DFT results

Compound	Symmetry	System	Functional	Remark	Result
ordered Ge0.5Si0.5O2	P2, monoclinic	in the SnSiO4 lattice	HSE06@PBE	-	calculated direct gap E_g,dir 5.617 eV
Ba2RuSnO6	P4/mmm	-	DFT (PBEsol)	not the ground state; doubtful: the run may have ended in a false, metastable or unconverged electronic or spin state	D(E) averaged from about 0.2 eV below to about 0.2 eV above E_F 0.509 states/eV per atom; max. atomic spin moment m_s 0.002 μ_B
Co2InGe (cobalt indium germanide)	Fm-3m, cubic	-	DFT (PBE)	-	formation energy per atom 0.1 eV/atom
Pb4SSeTe2	C2	-	DFT-LDA	-	total-energy difference E − E(ordered Pmm2) 8.270 meV atom⁻¹